First-principles data

RPBE predicts that NaCl-type barium sulphide (-1.5% biaxial strain in the (111) plane) has a hole mass (harmonic mean over directions) of 0.624 m_e.

RPBE gives IrPtAg2 (P4/mmm, tetragonal) a volume of 16.8 Å³/atom.